WMoCrC3 (space group P-6), substitutional Ti on the Cr site, 1/6 substitution by HSE06 hybrid DFT => electronic density of states near the Fermi level (within about 0.4 eV) 0.232 states/eV per atom
BiAs3S6 (space group P2_1/m), substitutional Te on the S site (site 1 of 6), 1/24 substitution by HSE06+D3(BJ) => theoretical largest Eg near the Fermi energy 1.359 eV, theoretical energy gap between occupied and unoccupied states 1.359 eV
LaZrAs (space group P4/nmm) by HSE06 hybrid DFT (remark: doubtful: it includes the strain energy of another functional's geometry) => formation energy -1.15 eV/atom
SrIr4In6 (space group I-42m) by optB88-vdW => electronic density of states near the Fermi level (within about 0.4 eV) 0.638 states/eV per atom
Pb5S2Se3 (space group Immm) by OFR2 (remark: doubtful) => effective mass of electrons 0.15 m0
KCrSeTe (space group R3m), (11-20) surface plane, film thickness 5.9 Å by r2SCAN meta-GGA => average nearest-neighbor distance 2.726 Å, film thickness (nucleus to nucleus) 5.033 Å, closest atom–atom distance 2.433 Å
calcium metavanadate (space group C2/m), substitutional Ta on the Ca site, 16.7% Ta-doped by HSE06 hybrid DFT (remark: doubtful) => theoretical largest Eg near the Fermi energy 2.442 eV
CoNiAu2Sn8 (space group I4/mmm) by MACE-MPA-0 (machine-learned potential) => volume per atom 23.4 Å3/atom
Ti4AuZnC2 (space group P-6m2), substitutional Si on the C site, 1/8 substitution by BEEF-vdW (remark: doubtful: it includes the strain energy of another functional's geometry) => substitutional energy 3.08 eV
In2SeS (space group Pmn21) by HSE06 hybrid DFT => theoretical lowest direct bandgap 2.352 eV
ZrTaMo2S8 (space group Pmm2), Bi substituting for Mo (site 1 of 2), 1 in 4 by BEEF-vdW => substitutional energy 3.61 eV
Zr2Sb (space group I4/mmm), neutral vacancy on the Zr sublattice (5-fold site), 30-atom cell, Zr-rich growth conditions by HSE06 hybrid DFT (remark: doubtful: it includes the strain energy of another functional's geometry) => E_f 2.46 eV